DFT results

Crystal & Symmetry & Functional & Refractive index at long wavelengths & Electronic permittivity & Refractive index at 589 nm & Birefringence at long wavelengths & Birefringence at 589 nm & Abbe number \\
\hline
Cs$_{2}$TiO(P$_{2}$O$_{7}$) & P2$_{1}$2$_{1}$2$_{1}$ & r2SCAN shifted to the HSE06 gap & 1.62 & 2.62 & 1.63 & 0.063 & 0.066 & 54 \\